Computed values

According to DFT-r2SCAN, Ag2CdSnTe4 in I-42m (remark: without LO-TO splitting) has an ω_max(Γ) of 182 cm^-1.
At the r2SCAN0 level, MgCd2Se2Te in Cm (on the lattice of MgZn2Se2Te) shows a computed electronic band gap of 3.2 eV.
At the r2SCAN+rVV10 level, WTi2SiC4 in P3m1 shows an atomic volume of 12 Å3/atom.
According to MACE-MPA-0 (machine-learned potential), WRu2Cu in Ama2 has a VRH shear modulus G of 88.72 GPa, a Young's modulus (Voigt–Reuss–Hill average) of 241.3 GPa, a Poisson's ratio (Hill) of 0.360, a longitudinal sound velocity vl (polycrystalline) of 5.503 km/s, an isotropic aggregate VS of 2.573 km/s and a Debye temperature from elastic constants of 358.5 K.
At the DFT-r2SCAN level, Cs2AuBr in R3m (remark: doubtful) shows a harmonic mean of the directional hole effective masses of 5.854 mₑ.
According to DD-r2SCANH, Cs2PdSe2 in Immm (on the lattice of Cs2PdS2) has a computed Eg^dir of 2.693 eV.
According to DFT-r2SCAN, KGaGeSeS3 in P1 has a computed Eg^dir of 2.846 eV.
According to DFT-HSE06, InAl3N2As2 in P3m1 has an atomic volume of 17 Å3/atom.